With TASK, we obtain for V_O near the HfO2/Ge(001) interface (5.8 Å into amorphous HfO2 from interface 2, the lower (001) face of Ge against HfO2, site bonded to 4 Hf) (remark: one site in one model; shallow levels aren't counted; includes a wider rearrangement of the stack; a lower structure may be missing) a stable charge across the gap of Ge of 2 e.